Calculated properties

Sc incorporated on the Hf sublattice neighboring Zr incorporated on the Hf sublattice in polar orthorhombic HfO2 in Pca2_1 was studied in DFT-HSE06 (remark: shallow levels aren't counted), where its max. stable charge state equals 1 e and its minimum stable defect charge q equals -1 e.

Within DFT-HSE06, a substitutional Bi atom neighboring the Cl interstitial in diamond cubic Si (remark: Bi_Si–Cl_i(+2) is lower with its parts further apart; shallow levels aren't counted) is found to have a max. stable charge state of 2 e.

Within DFT-HSE06, Mn on Ga's site in wurtzite GaN in P63mc (remark: shallow levels aren't counted) is found to have a max. stable charge state of 2 e and a minimum stable defect charge q of -1 e.

Within DFT-HSE06, Sr incorporated on the Hf sublattice neighboring Y incorporated on the Zr sublattice in ordered Hf0.5Zr0.5O2 in Pc (an ordered alloy) (remark: the host may rearrange around Sr_Hf–Y_Zr(+1); shallow levels aren't counted) is found to have a max. stable charge state of 1 e.